First-principles data

| Formula | Space group | System | Method | Remark | Result |
|---|---|---|---|---|---|
| Be3CdSe2Te2 | Fmm2 | - | hybrid DFT (HSE06) | - | electron effective mass 0.33 m_e |
| CsLuSeTe | R3m | - | DFT (r2SCAN) | doubtful | hole effective mass (harmonic mean over directions) 0.430 m_e |
| Ir-Pt compound IrPt₂ | P-3m1 | - | DFT-PBEsol | - | Debye characteristic temperature from elastic data 313.6 K |
| ZrW₂Si₆ (zirconium tungsten silicide) | C222 | - | r²SCAN+rVV10 | doubtful: the average over energy may be far from the value at the Fermi level itself, and can even change the other way | density of states within about 0.2 eV of the Fermi energy 0.233 states/eV per atom |
| NaCu3Se2 | P-3m1 | - | PET-OMAD-S (machine-learned potential) | - | atomic volume 21.8 Å³/atom |
| BaCaMgTe₃ (barium calcium magnesium telluride) | Cmcm | (100) plane strained biaxially by -1.5% | DFT-PBEsol | - | strain energy per atom 2.164 meV atom⁻¹; mean in-plane normal stress in the tension-positive convention -0.715 GPa |
| Ti-Cu-Al compound TiCu₂Al | P2/m | - | EAM (force field) | - | lowest zone-center optical phonon frequency (negative if imaginary) 65.79 cm^-1 |
| HfNbCN | P4/mmm | - | LAK | - | atomic volume 11.8 Å³/atom |
| PtTeClF | P-1 | - | GAM | doubtful | electron effective mass 0.58 m_e |
| Ca-Mg-Zn compound Ca₃Mg₃Zn₂ | P-62m | - | PBEsol+D3 | doubtful: it includes the strain energy of another functional's geometry | formation energy from the elements -0.07 eV per atom |
| In-Ru-Al compound InRu₂Al₃ | P4/mmm | - | r²SCAN+rVV10 | - | atomic volume 15.0 Å³/atom |
| TiAl5 | C2/m | on the lattice of NiAl5 | MS2 | - | density of states within about 0.2 eV of the Fermi energy 0.636 states/eV per atom |
| In₅B₂Sb₇ | I-4m2 | - | PET-OMat-S (machine-learned potential) | without LO-TO splitting | highest optical phonon frequency at Γ 432 cm^-1 |
| LiInSnTe₃Se | P1 | - | hybrid DFT (HSE06) | - | atomic volume 33.6 Å³/atom |
| Sn3Ge5 | Cm | +2% biaxial strain in the (001) plane | DFT (r2SCAN) | - | lattice parameter along the a axis 16.12 Å; b lattice parameter 4.327 Å; unit-cell parameter c 7.318 Å; D_calc 5.329 g/cc; mean NN distance 2.556 Å; shortest Ge–X distance (X in the first shell) 2.500 Å |
| Y-Zr-Ir-Al compound YZrIr₂Al | I-4m2 | uniaxial strain ε = -2.4% along [001] | DFT (r2SCAN) | without LO-TO splitting | highest optical phonon frequency at Γ 327 cm^-1 |